## beta-Si₃N₄ (space group P6₃/m), Si monovacancy, charge -1, spin 1/2, about C1 symmetry, nucleus: N with 2 Si at 1.63 Å, 3.18 Å from the atom with the most spin
HSE06 results
nitrogen-14 hyperfine interaction tensor eigenvalue closest to zero: 4.89 MHz
¹⁴N A-tensor eigenvalue of intermediate magnitude: 4.95 MHz
¹⁴N HFC tensor principal value of greatest magnitude: 9.06 MHz
part of the ¹⁴N hyperfine constant a_iso due to core-electron spin polarization: -1.18 MHz